Compound  Symmetry  Functional  Remark  Rh<sub>2</sub>ZnB–Co<sub>2</sub>ZnB mixing energy (Cmcm endmembers as reference) [meV per atom]
Zn<sub>4</sub>Rh<sub>5</sub>Co<sub>3</sub>B<sub>4</sub>  P1  HSE06  doubtful: it includes the strain energy of another functional's geometry  29.98
Zn<sub>4</sub>RhCo<sub>7</sub>B<sub>4</sub>  P1  HSE06  doubtful: it includes the strain energy of another functional's geometry  12.79